Simulation summary

Task: estimate the DFT (r2SCAN) result for cleavage on the (111) plane of BAs [F-43m] (cut between atomic planes 2.07 Å apart, with B outermost on one side and As on the other).
Answer: areal density of broken bonds 10.1 per nm² and longitudinal modulus along the plane normal 348 GPa